DFT results

amorphous indium gallium zinc oxide (Ga/(In+Ga+Zn) = 0.27, Zn/(In+Ga+Zn) = 0.27) was studied in r2SCAN+rVV10 (remark: a learned potential made the glass), where its harmonic heat capacity (500 K) equals 0.481 J/(g K) and its harmonic heat capacity (600 K) equals 0.495 J/(g K).
amorphous hafnium yttrium aluminum zirconium oxynitride (Hf<sub>0.4</sub>Y<sub>0.23</sub>Al<sub>0.21</sub>Zr<sub>0.16</sub>O<sub>1.599</sub>N<sub>0.12</sub>) was studied in r2SCAN+rVV10 (remark: a learned potential made the glass; this method failed its lab check; its conductivities tend to be low), where its Allen-Feldman thermal conductivity at 300 K equals 0.871 W/(m K) and its thermal diffusivity at 300 K equals 0.350 mm²/s.
Interstitial N in amorphous La2O3 (mean over sites) was studied in HSE06 (remark: this method failed its lab check; a learned potential made the glass), where its effective correlation energy U (charge 0) equals 0.25 eV, its effective correlation energy U (charge -1) equals 0.79 eV and its effective correlation energy U (charge -2) equals -0.73 eV.
Within r2SCAN+rVV10, amorphous Si<sub>0.83</sub>Zr<sub>0.09</sub>Al<sub>0.08</sub>O<sub>x</sub> (remark: a learned potential made the glass; the cells have voids) is found to have a harmonic heat capacity (100 K) of 0.250 J/(g K), a harmonic heat capacity (150 K) of 0.390 J/(g K), a harmonic heat capacity (200 K) of 0.508 J/(g K), a harmonic heat capacity (250 K) of 0.607 J/(g K), a harmonic heat capacity (300 K) of 0.689 J/(g K) and a harmonic heat capacity (400 K) of 0.814 J/(g K).